DFT results

crystal  symmetry  functional  me* [mₑ]
HgO6Sn2Zn  R3, no. 146  HSE12+SOC  0.21
Ag2CsRb3Te4Tl2  Pm, no. 6  OFR2  0.41